Within revPBE+SOC, a 2D sheet of molybdenum disulphide is found to have a lowest Γ-point phonon frequency excluding acoustic modes (imaginary reported as negative) of 272.8 1/cm.